Calculated properties

compound  space group  method  remark  result
VLa3O6  Cmc2_1, #36  r²SCAN  the magnetic order is undecided  magnetic moment 0.20 μB per atom
TaNb2Be9  R-3m  the RPA on formation and cohesion (on r²SCAN's orbitals)  -  formation energy by the RPA -0.24 eV per atom; cohesive energy by the RPA 4.46 eV per atom